{"compound": "grattarolaite (Fe₃O₇P)", "system": "at 600 K", "method": "r2SCAN+U", "frequency below which heat is carried (50%) [cm-1]": 76, "frequency below which heat is carried (90%) [cm-1]": 262}
{"compound": "Ag2PO3F", "space_group": "C2/c", "method": "r2SCAN with spin–orbit coupling", "remark": "The undoped crystal's own electrons and holes change the coefficient by 10 μV/K or more up to 10¹⁸ per cm³ at 900 K, and the second set's often at heavier doping and lower temperature too. Those values hang on the gap, and on giving electrons and holes the same relaxation time. r2SCAN usually makes a gap too narrow. HSE06 gives these bands a gap of 2.65 eV; The holes are so heavy that they may hop rather than move in bands, which the calculation assumes", "undoped conductivity over relaxation time (900 K) [×10¹⁸ per Ω m s]": 0.0037}